First-principles data

Formula, Symmetry, Case, Functional, Remark, Result
monoclinic (P21/c) HfO2 with Si on 3.12% of the cation sites, -, "stress-free, one quasi-random Hf31SiO64 cell", r2SCAN+rVV10, -, monoclinic angle 99.2 degrees; volume per cation site 34.17 Å³
adsorbed cyclo-CH2CHCHCHCHCH on the (111) surface of iridium, -, -, RPBE//rev-vdW-DF2, the same calculation in rev-vdW-DF2 missed its lab check, formation energy (against CH4(g) and H2(g)) 6.48 eV
the gas-phase dissociative electron attachment e⁻ + Si(NH2)(NMe2) → Si(NH2) + NMe2⁻, -, -, PBE0-D3(BJ)//ωB97X-D3(BJ), not checked against measurements, thermochemical threshold energy at 0 K 3.19 eV
CdCu2 Laves phase, P63/mmc, -, LAK, not checked against measurements, ballistic conductance per area (across the (0001) plane) 0.686 ×10¹⁵ S/m²; ballistic conductance per area (across the (10-10) plane) 0.789 ×10¹⁵ S/m²; ballistic conductance per area (across the (11-20) plane) 0.818 ×10¹⁵ S/m²; ballistic conductance per area (across the (10-11) plane) 0.780 ×10¹⁵ S/m²; ballistic conductance per area (mean over all planes) 0.777 ×10¹⁵ S/m²
"hydroxylated monoclinic HfO2(-111) surface (2.3 terminal OH/nm², 2.3 bridging OH/nm²)", -, "surface Hf atom (bonded to 6 O, and to Co of the adsorbate; 1.6 Å below the adsorbate-free surface's top heavy atom) beside intact adsorbed CoCp(CO)2, coverage 0.76 per nm²", PBEsol ΔSCF on r2SCAN+rVV10 geometries, "its lab check passed, but had no case like this; a bond of the surface opens; less sure, as electrons probably drifted into a level that the hole pulls down; less sure for a transition metal in a compound", core-level Hf 4f7/2 binding-energy shift (relative to the substrate's own line) 0.06 eV
amorphous In-Ga-Zn oxide (In:Ga:Zn = 4:1:1), -, "In atom (bonded to 6 O; 3.76 Å from the defect) at an O vacancy holding one H (charge +1; as H on metal; the missing O was bonded to 3 In and 1 Zn; nearest metals Zn at 1.9 Å, In at 2.1 Å, In at 2.2 Å, In at 2.4 Å and In at 3.6 Å)", r²SCAN, "such values missed their lab check, which had only other elements; a learned potential made the glass", quadrupole coupling C_Q of ¹¹⁵In -293 MHz; field-gradient asymmetry η 0.61
an O vacancy with added 2 H near the interface of amorphous Al2O3 on amorphous In3GaZn2O8, -, 5.2 Å into the amorphous Al2O3 from interface 1, HSE, one site in one model; a metastable level; this method missed its lab check, transition level above valence band of amorphous In3GaZn2O8 (+1/0) 1.50 eV
near-interface oxygen vacancy in a-SiO2/a-InGaZnO4, -, "3.3 Å into the amorphous InGaZnO4 from interface 1, at a site bonded to 1 Ga + 1 In + 2 Zn", TASK, one site in one model; one charge is only metastable; the glass itself may hold the carrier; includes a wider rearrangement of the stack; not converged with the cell's size; a lower structure may be missing; the same calculation in HSE06 missed its lab check, transition level above valence band of amorphous InGaZnO4 (+2/+1) 2.51 eV
amorphous Si3N4 with 4.3 F and 4.3 NH per nm², -, "etch step (*N)3SiF + HF(g) → (*N)2SiF2 + *NH (HF breaking the Si-N back bond), at the Si that starts bonded to F at 1.58, N at 1.73, N at 1.77 and N at 1.80 Å, whose 1.80 Å bond breaks, 1.16 nm² cell", RPBE//r2SCAN+rVV10, "r2SCAN+rVV10 missed its lab check on barriers; its edge-sharing tetrahedra may be unusually reactive; one patch of a glass that a learned potential made; one site of one small amorphous model; the surface is metastable, as it has a lower form", activation barrier (from the adsorbed state) 1.23 eV; transition-state energy (relative to the separated reactants) 0.99 eV; reverse barrier 2.55 eV
the gas-phase dissociation CoBr(CO) → Co(CO) + Br, -, -, ωB97M-V//ωB97X-D3(BJ), not checked against measurements; spin-contaminated, bond dissociation energy at 0 K 4.10 eV
interstitial Zn atom in a-SiO2 with an OH:Si ratio of 1:6, -, "charge +2, mean over cells' lowest sites", r²SCAN, this method missed its lab check; the glass is a bond-switching model, distance from Zn to its nearest atom 2.02 Å
hydroxyl-terminated wurtzite ZnO(0001) with bridging OH at a surface density of 5.6 nm⁻², -, "surface Zn atom (bonded to 4 O, and to O of the adsorbate; 1.1 Å below the adsorbate-free surface's top heavy atom) beside the adsorbed product of the step OH* + CF3COOH → O2CCF3* + H2O, coverage 0.92 per nm²", HSE06 ΔSCF on r2SCAN+rVV10 geometries, "its lab check passed, but had no case like this; the slab has an unscreened polarization field; the slab's own field lowers the top's lines by roughly 0.2 eV against the substrate's; the product may have lower forms", core-level Zn 2p3/2 binding-energy shift (relative to the substrate's own line) 0.56 eV
zinc-blende AlAs, F-43m, interstitial B, DD-RSH-CAM, the guest may have taken a host atom's site, "distance from the B atom to its nearest neighbour, As (charge +3) 2.15 Å"
SiO2 on strained Si0.75Ge0.25(110) lattice-matched in plane to Si, -, Si atom (bonded to 4 Si at 2.38 to 2.54 Å; 1.4 Å from the defect's centre; 0.3 Å into the Si0.75Ge0.25 from the interface) at an O vacancy (charge 0; 0.9 Å into the amorphous SiO2 from the interface) in a stack, HSE, one small model of the interface, intrinsic-atomic-orbital (IAO) charge of Si (ground state) -0.13 e
anatase TiO2(001) hydroxylated to 4.7 terminal OH groups/nm², -, "O atom (in C4H13N2OTi; bonded to H and Ti; accepting an H bond from O) of the adsorbed product of the step O-Ti(NMe2)3* + H2O → O-Ti(NMe2)2(OH)* + HNMe2 (earlier: Ti(NMe2)4 binds at O-H and loses NMe2 as HNMe2), coverage 0.78 per nm²", r2SCAN ΔSCF on r2SCAN+rVV10 geometries, not checked against measurements; the real surface's full reconstruction is left out; the product may have lower forms, core-level O 1s binding-energy shift (relative to O bonded to 2 H in gaseous H2O) -2.99 eV; initial-state part of the O 1s shift (relative to O bonded to 2 H in gaseous H2O) 0.35 eV; final-state (screening) part of the O 1s shift (relative to O bonded to 2 H in gaseous H2O) -3.34 eV
non-crystalline In–Ga–Zn oxide with [In]:[Ga]:[Zn] = 1:3:2, -, "In atom (bonded to 6 O at 2.04 to 2.48 Å), defect-free, quenched sample 1", r²SCAN, "such values missed their lab check, which had only other elements; a learned potential made the glass", quadrupole coupling C_Q of ¹¹⁵In 337 MHz; field-gradient asymmetry η 0.58
"AlN(10-10), with one OH on each top Al and one H on each top N, after adsorbing 4.3 HCl per nm²", -, 0.93 nm² cell, r2SCAN+rVV10, "a rebuilt layer, which a real surface needn't reach; the starting surface has a lower form", mean Bader charge before the modification (surface N bonded to 1 H of the added atoms) -2.40 e; mean Bader charge after the modification (surface N bonded to 1 H of the added atoms) -2.00 e; mean length of the intact back bonds to Al before the modification (surface N bonded to 1 H of the added atoms) 1.883 Å; mean length of the intact back bonds to Al after the modification (surface N bonded to 1 H of the added atoms) 1.888 Å
one Rh atom on a free-standing 1H-MoTe2 sheet with an isolated Mo vacancy, -, -, r2SCAN+rVV10, this method missed its lab check, "binding energy (at its deepest site, against the free atom, positive if bound) 8.44 eV; energy relative to the free atom (at the transition state for passing through) -4.13 eV; energy relative to bulk Rh (at its deepest site) -2.65 eV; energy relative to bulk Rh (at the transition state for passing through) 1.65 eV; energy relative to an adatom on the pristine sheet (at its deepest site) -5.37 eV; energy relative to an adatom on the pristine sheet (at the transition state for passing through) -1.06 eV"
atomic H coadsorbed with Cp on Ru(10-15) (Cp preadsorbed at 2.4 per nm²), -, 1.69 nm² cell, rev-vdW-DF2, this method missed its lab check on clean surfaces; the search may have missed a lower arrangement of the layer; the clean surface's cell may differ in width, change in adsorption energy from the clean surface (positive if weaker) 0.05 eV
excess oxygen atom in a-Ta50Si20N30, -, "in one cell, at the highest saddle of the easiest endless path, with nearby atoms Si 1.75, Ta 2.05, Ta 2.19, Ta 2.21 Å away", r²SCAN, "a learned potential made the glass; no mode is imaginary here, as the unstable one also moves the host", vibrational frequency of O in the fixed host (lowest of three modes) 219 cm⁻¹; vibrational frequency of O in the fixed host (middle of three modes) 499 cm⁻¹; vibrational frequency of O in the fixed host (highest of three modes) 617 cm⁻¹
Sc-doped monoclinic Hf0.5Zr0.5O2 (P21/c) with Sc on 6.25% of cation sites and charge-compensating vacancies on 1.56% of O sites, -, "stress-free, one quasi-random Hf15Zr15Sc2O63 cell", r2SCAN+rVV10, not checked against measurements, shortest edge of the pseudocubic cell 5.119 Å; middle edge of the pseudocubic cell 5.193 Å; longest edge of the pseudocubic cell 5.283 Å
theta-TaN, P-6m2, Sc on Ta's site, r²SCAN, not checked against measurements, lowest principal value of the elastic dipole (positive if it expands the crystal) -0.3 eV; middle principal value of the elastic dipole (positive if it expands the crystal) 4.1 eV; highest principal value of the elastic dipole (positive if it expands the crystal) 4.1 eV
aqueous-phase Si–C bond cleavage by H2O in Si(OH)3-CH2SiH3 (SiC or SiCO cluster model), -, "1 further explicit water, in pure water, direct path with no adduct", ωB97M-V/SMD//B3LYP-D4, this method missed its lab check, "Gibbs energy barrier at 25 °C (largest rise from the reactants or any minimum reached first) 195.7 kJ/mol; log10 of the Eyring rate per bond in s⁻¹ (25 °C, in pure water) -21.5"
dissociative attachment process e + SiH2ClI → I⁻ + SiH2Cl in the gas phase, -, -, CCSD(T)//ωB97X-D3(BJ), not checked against measurements, thermochemical threshold energy at 0 K 0.18 eV